According to HISS, an N dangling bond (backed by three Ga) with O in place of the N near the interface of Al2SiO5 on GaN(0001) (distance from interface 2 1.2 Å, within GaN, (000-1) N-face in contact with Al2SiO5) (remark: one site in one model; shallow levels aren't counted) has a lowest-energy charge state over the entire GaN bandgap of 0.00 e.
According to DFT (r2SCAN), a Ga dangling bond (backed by three N) with added F near the interface of SiO2 on the polar faces of GaN (distance from interface 1 0.7 Å, within GaN, (0001) Ga-face in contact with SiO2) (remark: one site in one model; shallow levels aren't counted; a lower structure may be missing) has a lowest-energy charge state over the entire GaN bandgap of 0.00 e.